Q: What does r2SCAN+rVV10 give for CaSnP₂ (No. 122)?
A: The net moment is 0.00 μB/atom.

Q: What does r2SCAN give for MoRh₈ (No. 12)?
A: The net moment is 0.00 μB/atom.

Q: What does r2SCAN give for Sr₂RuNbO₆ (No. 98) (remark: the magnetic order is undecided)?
A: The net moment is 0.10 μB/atom.

Task: estimate the r2SCAN result for Ti2Ge (P-62m).
Answer: net moment 0.00 μB/atom

Task: estimate the r2SCAN+rVV10 result for YMgAsS (No. 156).
Answer: net moment 0.00 μB/atom

Task: estimate the r2SCAN result for SrGePN₃ (No. 19).
Answer: net moment 0.00 μB/atom

Q: What does r2SCAN give for MoCo₂Pt (No. 119)?
A: The net moment is 0.69 μB/atom.

Q: What does r2SCAN+rVV10 give for alpha-AgGaO₂?
A: The net moment is 0.00 μB/atom.

Task: estimate the r2SCAN result for MnTaN₂ (No. 8) (remark: the magnetic order is undecided).
Answer: net moment 1.00 μB/atom

Q: What does r2SCAN+U give for Fe₂OsO₆ (No. 60)?
A: The net moment is 0.00 μB/atom.

Task: estimate the r2SCAN+rVV10 result for Ag₂SnTe₃ (No. 70).
Answer: net moment 0.00 μB/atom

Task: estimate the r2SCAN result for W4MnSi2 (Cmmm).
Answer: net moment 0.00 μB/atom

Task: estimate the r2SCAN+U result for CuMgSnVO6 (P21/c).
Answer: net moment 0.00 μB/atom

Q: What does r2SCAN+rVV10 give for Y2Pt2Te5 (P-1)?
A: The net moment is 0.00 μB/atom.

Task: estimate the r2SCAN result for AgGa₂ZrO₆ (No. 14).
Answer: net moment 0.00 μB/atom

Q: What does r2SCAN+rVV10 give for NbRuWTe₆ (No. 31)?
A: The net moment is 0.00 μB/atom.

Q: What does r2SCAN+rVV10 give for InGeSb (P3)?
A: The net moment is 0.00 μB/atom.

Q: What does r2SCAN+U give for NiB₂O₄ (No. 15)?
A: The net moment is 0.00 μB/atom.

Task: estimate the r2SCAN+U+rVV10 result for TiSnO₂ (No. 10) (remark: the magnetic order is undecided).
Answer: net moment 0.01 μB/atom

Q: What does r2SCAN give for NiPd2Ag (P4/mmm) (remark: the magnetic order is undecided)?
A: The net moment is 0.00 μB/atom.

Q: What does r2SCAN+U give for SrAcFeTaO₆ (No. 7)?
A: The net moment is 0.00 μB/atom.

Q: What does r2SCAN+rVV10 give for K₃SrF₅ (No. 36)?
A: The net moment is 0.00 μB/atom.

Q: What does r2SCAN give for Mg₃ScN₃ (No. 51)?
A: The net moment is 0.00 μB/atom.

Q: What does r2SCAN give for RbDy₂AlO₅ (No. 155) (remark: 4f moments left out)?
A: The net moment is 0.00 μB/atom.